| compound | symmetry | system | functional | remark | substitution energy [eV] |
|---|---|---|---|---|---|
| intermetallic CaMgZn₂Al₂ | P-3m1 | Ga-on-Zn substitution (Ga_{Zn}), 1 of 12 replaced | mBEEF | doubtful: it includes the strain energy of another functional's geometry | -0.3 |